First-principles data

Formula & Symmetry & Case & Functional & Result \\
\hline
orthorhombic hafnium(IV) oxide & Pca2₁ & N substituting for O paired with Sc substituting for Hf, charge +3, at a 3-fold site of O, C1 symmetry & RPBE at r²SCAN's lattice & average distance between the defect N atom and 2 neighboring O atoms 1.372 Å \\
rhombohedral lanthanum aluminium oxide & R-3c & Mg substituting for Al paired with N substituting for O, charge +2, C1 symmetry & r²SCAN & average distance between the defect N atom and 2 neighboring O atoms 1.483 Å; total spin magnetic moment 0 μ_B \\